{"formula": "A15 V3Sn", "xc": "r²SCANh", "V spin moment [Bohr magnetons]": 1.89}